Computed values

When rutile TiO<sub>2</sub> with 2 Ti replaced by La and 1 by Mo in a supercell of 8 formula units (energetically most favorable arrangement found, stress-free (P1), referred to the ideal rutile cell with a ≤ b) is calculated with PBEsol on r²SCAN+rVV10 geometries (remark: not checked against measurements; the rutile cell is partly reconstructed), the average molybdenum Born charge along a is 6.30 e, the average Born effective charge of Mo along the b axis is 6.52 e, the Born effective charge along c averaged over all Mo ions is 7.20 e, the average oxygen Born charge along a is -2.48 e, the average Born effective charge of O along the b axis is -2.43 e and the Born effective charge along c averaged over all O ions is -2.62 e.